Relaxed structures from a DFT study of P substituting for Si at the coincidence interface of C54 TiSi2(001) with bcc Ta(110)

They can include metastable forms and reference structures, such as a clean host or a free molecule. Learned potentials proposed many of the starting structures, and made any amorphous part.

A periodic cell (PSi71Ta60Ti36), relaxed in r2SCAN with the first 33 atoms held:
168
Lattice="7.1153 4.1324 0 -7.2 12.3972 0 -0.6965 -0.1469 22.2986" pbc="T T T"
Ta 2.035 4.507 18.835
Ta 0.564 1.54 19.219
Ta -2.115 6.433 19.221
Ta 0.659 7.025 19.24
Ta 3.507 7.469 19.218
Ta -0.79 9.544 19.167
Ta -2.353 11.867 19.162
Ta -3.794 14.383 19.241
Ta -1.022 14.981 19.207
Ta -0.773 4.052 19.287
Ta 4.842 4.965 19.277
Ta -3.633 8.828 19.296
Ta 0.491 12.584 19.294
Ta 2.095 10.055 19.424
Ta -5.242 11.346 19.424
Si 4.44 3.232 21.324
Si -0.367 5.791 21.334
Si -2.848 10.268 21.32
Si -0.292 11.151 21.319
Si 2.057 1.671 21.457
Si -0.278 2.968 21.527
Ti 2.036 4.512 21.451
Si 4.355 6.055 21.519
Si -3.042 7.256 21.472
Si 2.013 7.353 21.452
Si -0.079 14.169 21.454
Ti -0.282 0.277 21.595
Ti -2.762 4.611 21.595
Ti -0.439 8.493 21.567
Ti -2.695 12.928 21.564
Ti -5.122 8.642 21.68
Si 1.973 9.988 21.915
Si -5.097 11.433 21.916
Si 3.973 4.002 1.303
Si 1.48 5.325 1.295
Ti -0.866 6.707 1.331
Ti -0.877 15.019 1.309
Ti 1.569 2.578 1.396
Si -0.78 3.965 1.384
Si 6.232 5.366 1.367
Ti 3.883 6.749 1.392
Si 1.529 8.115 1.375
Si -0.934 9.447 1.364
Si -0.807 12.276 1.352
Si -3.274 13.614 1.377
Si -3.212 8.124 1.484
Si 3.9 9.457 1.517
Ti -3.164 10.844 1.53
Ti 1.421 10.879 1.515
Si -5.639 12.273 1.516
Si 1.46 13.598 1.465
Ti -0.857 2.595 3.546
Ti 3.904 2.621 3.515
Si 1.562 4.01 3.507
Si 6.313 3.996 3.494
Si -0.902 5.326 3.53
Si 3.836 5.324 3.494
Ti 1.506 6.712 3.494
Si -0.84 8.124 3.514
Ti -0.872 10.873 3.523
Si -0.917 13.625 3.477
Si 1.498 1.239 3.586
Ti -3.23 6.72 3.601
Si 3.919 8.108 3.588
Si 1.472 9.432 3.565
Si -3.268 9.459 3.634
Ti -5.62 10.863 3.59
Si -3.24 12.292 3.569
Si 1.547 12.265 3.587
Ti 5.072 4.683 5.623
Si 0.297 7.42 5.629
Si -6.882 11.598 5.639
Ti 0.293 12.946 5.64
Si -2.07 14.281 5.609
Si 0.363 1.943 5.712
Si -2.097 3.269 5.71
Si 2.663 3.277 5.669
Ti 0.328 4.646 5.669
Si 2.713 6.073 5.652
Si -4.461 7.413 5.684
Ti -2.039 8.765 5.745
Ti 2.68 8.794 5.716
Si -4.405 10.209 5.714
Si 0.343 10.208 5.659
Si -2.103 11.55 5.685
Ti -4.469 12.935 5.693
Si -1.99 6.021 5.754
Si 5.129 3.238 7.645
Si 0.249 6.119 7.676
Si 0.275 14.368 7.674
Si 2.739 1.934 7.832
Ti 2.532 4.701 7.813
Si 5.046 6.033 7.804
Ti -4.258 8.789 7.798
Ti 0.321 8.879 7.803
Si 2.727 10.243 7.818
Si -1.975 10.294 7.792
Si 0.306 11.581 7.787
Ti 0.344 0.529 7.86
Si 0.197 3.261 7.901
Si 2.57 7.375 7.859
Si -4.46 11.567 7.863
Ti -2.08 12.966 7.853
Ti -2.15 4.618 7.969
Si -2.064 7.257 7.97
Si 3.992 3.862 9.571
Si -5.656 9.599 9.587
Ti 1.419 2.31 9.948
Ti 0.851 7.019 9.905
Si 2.92 8.907 9.881
Ti 1.532 11.068 9.925
Ti -0.908 14.983 9.854
Ti 3.826 6.551 9.984
Ti -3.118 11.084 9.962
Si 6.075 5.2 10.087
Si -5.654 12.037 10.13
Si -0.637 12.418 10.08
Si -3.266 13.771 10.133
Si -0.886 3.832 10.196
Si -1.757 6.175 10.227
P -0.235 9.262 10.288
Si -3.542 8.576 10.379
Si 1.925 4.737 10.487
Ta 4.18 3.538 12.08
Ta -5.877 9.775 12.095
Ta -2.832 4.825 12.223
Ta -0.056 5.49 12.248
Ta -1.409 7.924 12.157
Ta 1.461 8.548 12.195
Ta -0.179 10.923 12.219
Ta -1.44 2.395 12.304
Ta -7.256 12.318 12.291
Ta -4.442 12.855 12.26
Ta -1.649 13.393 12.293
Ta -4.341 7.25 12.393
Ta 1.368 3.051 12.495
Ta 2.779 6.077 12.492
Ta -3.047 10.267 12.477
Ta 0.621 1.392 14.643
Ta -0.766 3.962 14.618
Ta 2.087 4.496 14.636
Ta 4.915 5.023 14.58
Ta -2.187 6.428 14.574
Ta 0.644 7.02 14.584
Ta 3.543 7.591 14.641
Ta -0.817 9.449 14.591
Ta 2.019 10.001 14.642
Ta -5.167 11.313 14.596
Ta -2.299 11.917 14.635
Ta 0.559 12.459 14.581
Ta -3.714 14.377 14.568
Ta -0.894 14.926 14.59
Ta -3.71 8.867 14.651
Ta -1.498 2.426 16.928
Ta 1.313 2.913 16.864
Ta 4.195 3.501 16.873
Ta -2.904 4.939 16.911
Ta -0.09 5.499 16.887
Ta 2.816 6.078 16.862
Ta -1.502 7.944 16.884
Ta 1.347 8.56 16.92
Ta -3.023 10.395 16.912
Ta -0.124 10.995 16.904
Ta -7.3 12.314 16.894
Ta -4.467 12.829 16.927
Ta -1.613 13.438 16.877
Ta -4.397 7.388 16.965
Ta -5.856 9.852 16.953

A periodic cell (PSi71Ta60Ti36), relaxed in r2SCAN with the first 33 atoms held:
168
Lattice="7.1153 4.1324 0 -7.2 12.3972 0 -0.6965 -0.1469 22.2986" pbc="T T T"
Ta 2.035 4.507 18.835
Ta 0.564 1.54 19.219
Ta -2.115 6.433 19.221
Ta 0.659 7.025 19.24
Ta 3.507 7.469 19.218
Ta -0.79 9.544 19.167
Ta -2.353 11.867 19.162
Ta -3.794 14.383 19.241
Ta -1.022 14.981 19.207
Ta -0.773 4.052 19.287
Ta 4.842 4.965 19.277
Ta -3.633 8.828 19.296
Ta 0.491 12.584 19.294
Ta 2.095 10.055 19.424
Ta -5.242 11.346 19.424
Si 4.44 3.232 21.324
Si -0.367 5.791 21.334
Si -2.848 10.268 21.32
Si -0.292 11.151 21.319
Si 2.057 1.671 21.457
Si -0.278 2.968 21.527
Ti 2.036 4.512 21.451
Si 4.355 6.055 21.519
Si -3.042 7.256 21.472
Si 2.013 7.353 21.452
Si -0.079 14.169 21.454
Ti -0.282 0.277 21.595
Ti -2.762 4.611 21.595
Ti -0.439 8.493 21.567
Ti -2.695 12.928 21.564
Ti -5.122 8.642 21.68
Si 1.973 9.988 21.915
Si -5.097 11.433 21.916
Si 3.974 3.999 1.301
Si 1.481 5.324 1.293
Ti -0.866 6.709 1.335
Ti -0.877 15.017 1.309
Ti 1.57 2.575 1.393
Si -0.78 3.964 1.384
Si 6.233 5.367 1.366
Ti 3.884 6.749 1.391
Si 1.53 8.112 1.372
Si -0.931 9.449 1.366
Si -0.806 12.274 1.352
Si -3.274 13.611 1.376
Si -3.21 8.123 1.487
Si 3.9 9.458 1.519
Ti -3.162 10.839 1.529
Ti 1.424 10.879 1.517
Si -5.64 12.271 1.514
Si 1.46 13.595 1.466
Ti -0.855 2.594 3.548
Ti 3.906 2.616 3.513
Si 1.566 4.007 3.497
Si 6.311 3.996 3.493
Si -0.904 5.329 3.531
Si 3.84 5.322 3.49
Ti 1.506 6.709 3.49
Si -0.843 8.13 3.52
Ti -0.869 10.873 3.528
Si -0.918 13.622 3.479
Si 1.499 1.237 3.582
Ti -3.227 6.72 3.61
Si 3.924 8.106 3.589
Si 1.481 9.424 3.558
Si -3.263 9.454 3.641
Ti -5.619 10.86 3.587
Si -3.239 12.291 3.559
Si 1.554 12.264 3.59
Ti 0.329 4.63 5.646
Ti 5.07 4.679 5.625
Si 2.717 6.064 5.638
Si 0.3 7.433 5.617
Si 0.395 10.225 5.638
Si -6.884 11.596 5.635
Ti 0.289 12.942 5.639
Si -2.067 14.287 5.616
Si 0.366 1.936 5.716
Si 2.661 3.269 5.661
Si -4.448 7.421 5.7
Si 5.017 7.398 5.718
Ti 2.692 8.794 5.718
Si -4.417 10.214 5.703
Si -2.111 11.546 5.683
Ti -4.46 12.934 5.681
Si -1.985 6.02 5.775
Ti -2.031 8.792 5.79
Si 0.25 6.086 7.626
Si 5.125 3.238 7.654
Si 0.268 14.368 7.674
Si 2.742 1.929 7.825
Ti 2.529 4.692 7.801
Si 5.041 6.02 7.808
Si 2.543 7.348 7.845
Ti -4.2 8.812 7.803
Ti 0.303 8.898 7.77
Si 2.738 10.248 7.817
P -1.915 10.28 7.808
Si -4.526 11.591 7.848
Si 0.355 11.594 7.789
Ti -2.068 12.931 7.845
Ti 0.338 0.52 7.865
Si 0.189 3.259 7.906
Ti -2.161 4.621 7.997
Si -1.996 7.254 8.061
Si 3.953 3.838 9.575
Si -5.653 9.566 9.579
Ti 1.431 2.295 9.947
Ti 0.658 7.043 9.856
Si 2.749 8.812 9.855
Ti -3.103 11.035 9.851
Ti 1.543 11.035 9.944
Ti -0.898 14.984 9.854
Ti 3.807 6.529 9.973
Si 6.048 5.197 10.088
Si -5.623 12.018 10.133
Si -0.631 12.389 10.093
Si -3.242 13.74 10.119
Si -0.892 3.855 10.215
Si -1.882 6.21 10.317
Si -0.559 9.404 10.264
Si -3.512 8.562 10.38
Si 1.863 4.759 10.458
Ta 4.184 3.559 12.078
Ta -5.822 9.819 12.09
Ta -2.909 4.8 12.213
Ta 1.357 8.564 12.181
Ta -1.465 2.395 12.298
Ta -0.095 5.483 12.26
Ta -1.443 7.888 12.263
Ta -0.154 10.987 12.281
Ta -7.239 12.335 12.28
Ta -4.42 12.871 12.258
Ta -1.624 13.435 12.284
Ta -4.329 7.264 12.404
Ta -2.966 10.289 12.414
Ta 1.352 3.062 12.476
Ta 2.737 6.089 12.469
Ta 0.619 1.401 14.637
Ta -0.785 3.953 14.616
Ta 2.076 4.495 14.622
Ta 4.904 5.029 14.573
Ta -2.21 6.413 14.604
Ta 0.627 7.02 14.586
Ta 3.519 7.586 14.63
Ta -3.703 8.886 14.646
Ta -0.824 9.46 14.623
Ta 2 10.003 14.644
Ta -5.152 11.328 14.584
Ta -2.295 11.933 14.622
Ta 0.578 12.484 14.594
Ta -3.71 14.389 14.56
Ta -0.885 14.947 14.589
Ta -1.501 2.424 16.924
Ta 1.312 2.915 16.861
Ta 4.193 3.506 16.869
Ta -2.916 4.932 16.915
Ta -0.099 5.493 16.888
Ta 2.806 6.077 16.854
Ta -1.51 7.943 16.897
Ta 1.338 8.561 16.926
Ta -3.022 10.401 16.909
Ta -0.124 11.003 16.914
Ta -7.301 12.321 16.893
Ta -4.463 12.836 16.92
Ta -1.61 13.447 16.876
Ta -4.4 7.394 16.965
Ta -5.85 9.865 16.951

A periodic cell (PSi71Ta60Ti36), relaxed in r2SCAN with the first 33 atoms held:
168
Lattice="7.1153 4.1324 0 -7.2 12.3972 0 -0.6965 -0.1469 22.2986" pbc="T T T"
Ta 2.035 4.507 18.835
Ta 0.564 1.54 19.219
Ta -2.115 6.433 19.221
Ta 0.659 7.025 19.24
Ta 3.507 7.469 19.218
Ta -0.79 9.544 19.167
Ta -2.353 11.867 19.162
Ta -3.794 14.383 19.241
Ta -1.022 14.981 19.207
Ta -0.773 4.052 19.287
Ta 4.842 4.965 19.277
Ta -3.633 8.828 19.296
Ta 0.491 12.584 19.294
Ta 2.095 10.055 19.424
Ta -5.242 11.346 19.424
Si 4.44 3.232 21.324
Si -0.367 5.791 21.334
Si -2.848 10.268 21.32
Si -0.292 11.151 21.319
Si 2.057 1.671 21.457
Si -0.278 2.968 21.527
Ti 2.036 4.512 21.451
Si 4.355 6.055 21.519
Si -3.042 7.256 21.472
Si 2.013 7.353 21.452
Si -0.079 14.169 21.454
Ti -0.282 0.277 21.595
Ti -2.762 4.611 21.595
Ti -0.439 8.493 21.567
Ti -2.695 12.928 21.564
Ti -5.122 8.642 21.68
Si 1.973 9.988 21.915
Si -5.097 11.433 21.916
Si 3.977 3.994 1.301
Si 1.482 5.32 1.293
Ti -0.864 6.706 1.331
Ti -0.875 15.016 1.31
Ti 1.571 2.571 1.395
Si -0.778 3.961 1.383
Si 6.235 5.362 1.369
Ti 3.885 6.745 1.391
Si 1.53 8.113 1.374
Si -0.931 9.449 1.367
Si -0.805 12.274 1.355
Si -3.273 13.606 1.383
Si -3.209 8.124 1.486
Si 3.901 9.456 1.517
Ti -3.162 10.843 1.533
Ti 1.424 10.877 1.518
Si -5.635 12.267 1.52
Si 1.463 13.597 1.468
Ti -0.847 2.591 3.548
Ti 3.913 2.615 3.52
Si 1.575 4.002 3.499
Si 6.325 3.99 3.497
Si -0.9 5.327 3.526
Si 3.85 5.317 3.49
Ti 1.516 6.704 3.488
Si -0.838 8.126 3.513
Ti -0.863 10.87 3.531
Si -0.907 13.62 3.481
Si 1.512 1.229 3.59
Ti -3.22 6.718 3.606
Si 3.929 8.105 3.587
Si 1.484 9.429 3.566
Si -3.255 9.454 3.641
Ti -5.607 10.857 3.597
Si -3.219 12.282 3.587
Si 1.556 12.262 3.589
Ti 0.329 4.627 5.639
Ti 5.083 4.675 5.624
Si 2.723 6.041 5.64
Si 0.311 7.427 5.602
Si -6.871 11.589 5.646
Ti 0.307 12.941 5.645
Si -2.064 14.265 5.611
Si 0.376 1.934 5.715
Si 2.67 3.273 5.678
Si -4.444 7.419 5.687
Si 5.021 7.392 5.712
Ti 2.698 8.784 5.714
Si -4.384 10.205 5.724
Si 0.365 10.21 5.661
Si -2.092 11.525 5.714
Ti -4.458 12.93 5.706
Si -1.983 6.03 5.774
Ti -2.024 8.774 5.767
Si 5.175 3.218 7.636
Si 0.241 6.092 7.607
Si 0.299 14.355 7.683
Si 2.742 1.927 7.848
Ti 2.503 4.689 7.842
Si 5.05 6.019 7.806
Si 2.564 7.322 7.829
Ti -4.258 8.783 7.809
Ti 0.378 8.857 7.776
Si 2.741 10.254 7.801
Si 0.333 11.575 7.799
Ti 0.35 0.526 7.866
Si 0.17 3.256 7.887
Si -1.903 10.229 7.905
Si -4.45 11.557 7.874
Ti -2.061 12.954 7.862
Ti -2.168 4.626 7.984
Si -1.991 7.314 8.027
Si 4.019 3.838 9.547
Si -5.648 9.591 9.609
Si 2.724 8.783 9.813
Ti 1.429 2.388 9.946
Ti 0.686 6.982 9.851
Ti 1.567 11.041 9.946
Ti -0.887 14.98 9.858
Ti 3.797 6.491 9.966
Ti -3.116 11.086 9.97
Si 6.079 5.204 10.091
Si -5.641 12.072 10.126
Si -0.637 12.363 10.075
Si -3.262 13.777 10.137
Si -0.999 3.84 10.179
Si -0.618 9.421 10.189
Si -1.861 6.204 10.263
Si -3.517 8.579 10.379
P 1.905 4.777 10.544
Ta 4.186 3.571 12.068
Ta 1.33 8.569 12.148
Ta -5.854 9.826 12.107
Ta -2.937 4.823 12.182
Ta -0.112 5.472 12.228
Ta -1.461 7.88 12.228
Ta -1.471 2.415 12.288
Ta -0.181 10.974 12.261
Ta -7.249 12.346 12.287
Ta -4.433 12.879 12.266
Ta -1.634 13.427 12.282
Ta -4.36 7.286 12.41
Ta 1.368 3.075 12.493
Ta 2.728 6.109 12.473
Ta -3.001 10.278 12.46
Ta 0.609 1.411 14.641
Ta -0.792 3.962 14.604
Ta 2.067 4.512 14.631
Ta 4.895 5.046 14.569
Ta -2.221 6.414 14.581
Ta 0.615 7.023 14.567
Ta 3.511 7.603 14.623
Ta -0.84 9.455 14.609
Ta 1.984 10.002 14.632
Ta -5.168 11.338 14.596
Ta -2.305 11.94 14.634
Ta 0.557 12.479 14.593
Ta -3.721 14.403 14.562
Ta -0.899 14.952 14.586
Ta -3.724 8.884 14.655
Ta -1.506 2.433 16.921
Ta 1.305 2.924 16.862
Ta 4.188 3.513 16.87
Ta -2.924 4.937 16.906
Ta -0.106 5.499 16.881
Ta 2.799 6.086 16.854
Ta -1.518 7.943 16.892
Ta 1.33 8.56 16.917
Ta -3.028 10.403 16.915
Ta -0.132 11.001 16.912
Ta -7.307 12.328 16.893
Ta -4.469 12.841 16.923
Ta -1.617 13.452 16.876
Ta -4.41 7.391 16.966
Ta -5.859 9.866 16.955

A periodic cell (PSi71Ta60Ti36), relaxed in r2SCAN with the first 33 atoms held:
168
Lattice="7.1153 4.1324 0 -7.2 12.3972 0 -0.6965 -0.1469 22.2986" pbc="T T T"
Ta 2.035 4.507 18.835
Ta 0.564 1.54 19.219
Ta -2.115 6.433 19.221
Ta 0.659 7.025 19.24
Ta 3.507 7.469 19.218
Ta -0.79 9.544 19.167
Ta -2.353 11.867 19.162
Ta -3.794 14.383 19.241
Ta -1.022 14.981 19.207
Ta -0.773 4.052 19.287
Ta 4.842 4.965 19.277
Ta -3.633 8.828 19.296
Ta 0.491 12.584 19.294
Ta 2.095 10.055 19.424
Ta -5.242 11.346 19.424
Si 4.44 3.232 21.324
Si -0.367 5.791 21.334
Si -2.848 10.268 21.32
Si -0.292 11.151 21.319
Si 2.057 1.671 21.457
Si -0.278 2.968 21.527
Ti 2.036 4.512 21.451
Si 4.355 6.055 21.519
Si -3.042 7.256 21.472
Si 2.013 7.353 21.452
Si -0.079 14.169 21.454
Ti -0.282 0.277 21.595
Ti -2.762 4.611 21.595
Ti -0.439 8.493 21.567
Ti -2.695 12.928 21.564
Ti -5.122 8.642 21.68
Si 1.973 9.988 21.915
Si -5.097 11.433 21.916
Si 3.978 3.994 1.298
Si 1.484 5.322 1.298
Ti -0.863 6.704 1.331
Ti -0.873 15.017 1.311
Ti 1.573 2.577 1.4
Si -0.773 3.964 1.385
Si 6.238 5.365 1.37
Ti 3.887 6.746 1.39
Si 1.531 8.111 1.374
Si -0.929 9.448 1.367
Si -0.802 12.275 1.354
Si -3.271 13.608 1.382
Si -3.207 8.127 1.481
Si 3.903 9.453 1.515
Ti -3.159 10.843 1.531
Ti 1.427 10.877 1.518
Si -5.634 12.269 1.519
Si 1.466 13.598 1.468
Ti 3.918 2.617 3.517
Si 1.573 4.008 3.513
Si 6.33 3.992 3.497
Si -0.898 5.324 3.539
Si 3.86 5.314 3.483
Ti 1.518 6.707 3.497
Si -0.839 8.127 3.505
Ti -0.859 10.871 3.531
Si -0.904 13.621 3.482
Si 1.519 1.233 3.589
Ti -0.843 2.593 3.55
Ti -3.221 6.717 3.593
Si 3.935 8.103 3.584
Si 1.484 9.428 3.564
Si -3.249 9.454 3.638
Ti -5.602 10.859 3.596
Si -3.213 12.283 3.584
Si 1.559 12.264 3.587
Ti 5.093 4.681 5.626
Si 2.777 6.062 5.611
Si 0.301 7.426 5.613
Si -6.866 11.587 5.646
Ti 0.311 12.941 5.645
Si -2.053 14.275 5.613
Si 0.388 1.93 5.71
Si -2.075 3.278 5.723
Si 2.681 3.27 5.672
Ti 0.341 4.654 5.694
Si -2.005 6.048 5.744
Si -4.434 7.419 5.681
Ti 2.699 8.785 5.706
Si -4.377 10.205 5.721
Si 0.376 10.215 5.663
Si -2.086 11.526 5.711
Ti -4.449 12.929 5.701
Ti -2.007 8.773 5.762
Si 5.157 3.232 7.649
P 0.349 6.081 7.617
Si 0.305 14.356 7.687
Si 2.762 1.922 7.84
Ti 2.531 4.706 7.798
Si 5.077 6.023 7.814
Si 2.656 7.348 7.814
Ti -4.258 8.783 7.803
Ti 0.398 8.834 7.766
Si 2.767 10.252 7.797
Si 0.344 11.575 7.795
Ti 0.363 0.516 7.867
Si 0.213 3.196 7.906
Si -1.891 10.226 7.901
Si -4.438 11.55 7.868
Ti -2.048 12.952 7.858
Ti -2.07 4.672 7.989
Si -2.024 7.337 8.007
Si 3.974 3.844 9.563
Si -5.646 9.57 9.611
Ti 0.631 6.964 9.8
Si 2.725 8.788 9.815
Ti 1.577 11.045 9.938
Ti -0.897 14.978 9.859
Ti 1.446 2.292 9.959
Ti 3.82 6.523 9.97
Ti -3.105 11.075 9.963
Si 6.062 5.198 10.088
Si -5.638 12.021 10.139
Si -0.636 12.36 10.073
Si -3.245 13.763 10.132
Si -0.877 3.877 10.222
Si -0.6 9.418 10.17
Si -1.917 6.234 10.293
Si -3.492 8.571 10.362
Si 1.89 4.745 10.485
Ta 4.159 3.549 12.074
Ta 1.331 8.571 12.141
Ta -5.858 9.824 12.109
Ta -2.934 4.813 12.186
Ta -1.455 7.905 12.228
Ta -1.48 2.407 12.29
Ta -0.114 5.5 12.254
Ta -0.177 10.969 12.255
Ta -7.259 12.339 12.287
Ta -4.44 12.881 12.267
Ta -1.636 13.42 12.283
Ta -4.348 7.283 12.398
Ta 1.33 3.072 12.482
Ta 2.724 6.107 12.468
Ta -3.009 10.281 12.458
Ta 0.604 1.408 14.64
Ta -0.798 3.964 14.61
Ta 2.063 4.506 14.625
Ta 4.888 5.038 14.567
Ta -2.223 6.418 14.589
Ta 0.614 7.03 14.571
Ta 3.508 7.599 14.619
Ta -0.84 9.462 14.608
Ta 1.984 10.005 14.627
Ta -5.172 11.336 14.597
Ta -2.308 11.94 14.634
Ta 0.556 12.479 14.591
Ta -3.725 14.399 14.564
Ta -0.902 14.948 14.589
Ta -3.725 8.885 14.651
Ta -1.508 2.43 16.922
Ta 1.302 2.922 16.862
Ta 4.186 3.511 16.869
Ta -2.924 4.936 16.908
Ta -0.107 5.499 16.883
Ta 2.798 6.083 16.852
Ta -1.517 7.946 16.892
Ta 1.331 8.562 16.918
Ta -3.029 10.403 16.914
Ta -0.131 11.002 16.911
Ta -7.309 12.325 16.894
Ta -4.472 12.84 16.924
Ta -1.617 13.45 16.878
Ta -4.408 7.39 16.964
Ta -5.86 9.865 16.954

A periodic cell (PSi71Ta60Ti36), relaxed in r2SCAN with the first 33 atoms held:
168
Lattice="7.1153 4.1324 0 -7.2 12.3972 0 -0.6965 -0.1469 22.2986" pbc="T T T"
Ta 2.035 4.507 18.835
Ta 0.564 1.54 19.219
Ta -2.115 6.433 19.221
Ta 0.659 7.025 19.24
Ta 3.507 7.469 19.218
Ta -0.79 9.544 19.167
Ta -2.353 11.867 19.162
Ta -3.794 14.383 19.241
Ta -1.022 14.981 19.207
Ta -0.773 4.052 19.287
Ta 4.842 4.965 19.277
Ta -3.633 8.828 19.296
Ta 0.491 12.584 19.294
Ta 2.095 10.055 19.424
Ta -5.242 11.346 19.424
Si 4.44 3.232 21.324
Si -0.367 5.791 21.334
Si -2.848 10.268 21.32
Si -0.292 11.151 21.319
Si 2.057 1.671 21.457
Si -0.278 2.968 21.527
Ti 2.036 4.512 21.451
Si 4.355 6.055 21.519
Si -3.042 7.256 21.472
Si 2.013 7.353 21.452
Si -0.079 14.169 21.454
Ti -0.282 0.277 21.595
Ti -2.762 4.611 21.595
Ti -0.439 8.493 21.567
Ti -2.695 12.928 21.564
Ti -5.122 8.642 21.68
Si 1.973 9.988 21.915
Si -5.097 11.433 21.916
Si 3.978 3.997 1.301
Si 1.485 5.321 1.292
Ti -0.862 6.708 1.331
Ti -0.874 15.018 1.31
Ti 1.573 2.572 1.395
Si -0.776 3.963 1.382
Si 6.236 5.365 1.369
Ti 3.887 6.748 1.391
Si 1.532 8.113 1.37
Si -0.93 9.45 1.364
Si -0.802 12.277 1.352
Si -3.272 13.608 1.381
Si -3.208 8.126 1.487
Si 3.904 9.458 1.519
Ti -3.16 10.845 1.533
Ti 1.427 10.88 1.517
Si -5.633 12.269 1.52
Si 1.465 13.6 1.468
Ti -0.844 2.595 3.549
Ti 3.919 2.615 3.519
Si 1.579 4.004 3.496
Si 6.322 3.995 3.497
Si -0.897 5.328 3.527
Si 3.854 5.321 3.491
Ti 1.519 6.707 3.485
Si -0.832 8.127 3.51
Ti -0.862 10.874 3.525
Si -0.91 13.623 3.48
Si 1.513 1.234 3.592
Ti -3.214 6.719 3.608
Si 3.936 8.106 3.59
Si 1.495 9.427 3.557
Si -3.252 9.458 3.641
Ti -5.606 10.86 3.599
Si -3.217 12.286 3.585
Si 1.56 12.262 3.589
Ti 0.338 4.628 5.639
Ti 5.08 4.679 5.631
Si 2.73 6.059 5.633
Si 0.312 7.426 5.603
Si 0.364 10.197 5.639
Si -6.874 11.604 5.643
Ti 0.31 12.954 5.636
Si -2.057 14.272 5.624
Si 0.374 1.937 5.717
Si -2.087 3.269 5.722
Si 2.674 3.266 5.665
Si -4.437 7.42 5.689
Ti 2.702 8.792 5.717
Si -4.379 10.209 5.725
Si -2.089 11.536 5.713
Ti -4.454 12.927 5.706
Si -1.975 6.03 5.784
Ti -2.019 8.776 5.76
Si 0.268 6.081 7.61
Si 5.146 3.233 7.659
Si 0.363 11.542 7.713
Si 0.324 14.388 7.674
Si 2.752 1.929 7.838
Ti 2.543 4.69 7.8
Si 5.056 6.025 7.813
Si 2.573 7.335 7.839
Ti -4.273 8.781 7.809
Ti 0.38 8.861 7.773
Si 2.758 10.262 7.818
Ti 0.361 0.529 7.87
Si 0.197 3.267 7.897
Si -1.909 10.225 7.879
Si -4.439 11.552 7.886
Ti -2.033 12.947 7.899
Ti -2.15 4.636 8.006
Si -1.979 7.326 8.031
Si 3.982 3.873 9.576
Si -5.656 9.599 9.613
Ti 0.648 7.006 9.845
Si 2.708 8.833 9.831
Ti 1.415 2.313 9.947
Ti 1.491 11.106 9.923
Ti -0.895 14.959 9.857
Ti 3.813 6.546 9.976
Ti -3.041 11.112 9.975
Si 6.064 5.202 10.086
Si -5.626 12.043 10.141
P -0.657 12.434 10.123
Si -3.3 13.804 10.139
Si -0.898 3.871 10.213
Si -0.619 9.373 10.192
Si -1.89 6.217 10.295
Si -3.514 8.589 10.368
Si 1.88 4.762 10.466
Ta 4.174 3.56 12.081
Ta 1.324 8.585 12.149
Ta -5.822 9.847 12.129
Ta -2.923 4.806 12.191
Ta -1.465 7.887 12.244
Ta -0.208 10.993 12.226
Ta -1.472 2.404 12.293
Ta -0.106 5.491 12.255
Ta -7.251 12.342 12.287
Ta -4.43 12.883 12.274
Ta -1.637 13.446 12.28
Ta -4.364 7.263 12.372
Ta 1.346 3.074 12.483
Ta 2.727 6.106 12.471
Ta -3.01 10.27 12.46
Ta 0.61 1.412 14.642
Ta -0.797 3.964 14.611
Ta 2.065 4.509 14.624
Ta 4.894 5.042 14.573
Ta -2.226 6.415 14.589
Ta 0.613 7.031 14.574
Ta 3.507 7.601 14.622
Ta -0.838 9.463 14.608
Ta 1.982 10.009 14.623
Ta -5.165 11.337 14.599
Ta -2.305 11.941 14.632
Ta 0.555 12.479 14.586
Ta -3.721 14.401 14.568
Ta -0.897 14.952 14.593
Ta -3.722 8.88 14.653
Ta -1.508 2.431 16.924
Ta 1.303 2.923 16.863
Ta 4.187 3.513 16.87
Ta -2.922 4.936 16.909
Ta -0.105 5.501 16.885
Ta 2.797 6.086 16.853
Ta -1.519 7.946 16.892
Ta 1.33 8.565 16.916
Ta -3.026 10.402 16.914
Ta -0.131 11.004 16.908
Ta -7.308 12.326 16.895
Ta -4.47 12.839 16.924
Ta -1.616 13.451 16.878
Ta -4.409 7.39 16.963
Ta -5.857 9.864 16.953
